DFT results

Task: estimate the LDA result for InGaAl₂SbAs₃ in Cm, monoclinic.
Answer: volume 25.3 Å³ per atom

Task: estimate the LDA result for TiRuAuSn in I4̄m2, tetragonal.
Answer: density of states within about 0.2 eV of the Fermi level 0.858 states/eV per atom and mean Fermi velocity 2.416 10⁵ m/s